Computed values

DFT-PBEsol run on Cu3Zn2Sb in P-3m1 finished: near-Fermi-level density of states (DOS, window half-width ≈ 0.2 eV) = 0.315 states/eV per atom, elastic modulus C11 = 168.9 GPa, elastic modulus C12 = 88.15 GPa, elastic modulus C13 = 84.76 GPa, elastic modulus C33 = 96.78 GPa, elastic modulus C44 = -2.43 GPa
hybrid DFT (HSE06) run on Sn8PbSi in I-4, same cell size and shape as Sn8GeSi finished: near-Fermi-level density of states (DOS, window half-width ≈ 0.2 eV) = 0.008 states/eV per atom
HSE12s run on VNbN2 in Pmm2, same cell size and shape as TaNbN2 finished: near-Fermi-level density of states (DOS, window half-width ≈ 0.2 eV) = 0.055 states/eV per atom
SCAN+rVV10 run on Rh3Sn in P6_3/mmc finished: near-Fermi-level density of states (DOS, window half-width ≈ 0.2 eV) = 0.758 states/eV per atom
WC run on La2PdCu3 in Pmm2 finished: near-Fermi-level density of states (DOS, window half-width ≈ 0.2 eV) = 0.663 states/eV per atom
BLYP run on NbCu3 in P63/mmc finished: near-Fermi-level density of states (DOS, window half-width ≈ 0.2 eV) = 0.972 states/eV per atom
MS-PBEl run on C54 TiGe2 in Fddd, +2% biaxial strain in the (100) plane, other dimensions held finished: near-Fermi-level density of states (DOS, window half-width ≈ 0.2 eV) = 0.383 states/eV per atom, strain energy per atom = 12.23 meV/atom, average in-plane stress (tensile positive) = 5.748 GPa
DFT-PBEsol run on Mg3YAu4 in P4/mmm, same cell size and shape as Mg3YPd4 finished: near-Fermi-level density of states (DOS, window half-width ≈ 0.2 eV) = 0.396 states/eV per atom